Calculated properties

Crystal	Case	Theory	Remark	Stable charge state at the VBM of amorphous Si₃N₄ [e]	Stable defect charge for the Fermi level at the bottom of the conduction band of amorphous Si₃N₄ [e]
interstitial N near the interface of SiO2 on Si3N4	1.1 Å into the amorphous SiO2 from interface 2, bonded to 1 N + 1 Si at charge +1, bonded to 3 Si at charge -3	HISS	one site in one model; shallow levels aren't counted; includes a wider rearrangement of the stack; the defect moves or rebonds away from this site; its depth differs with its charge	1	-3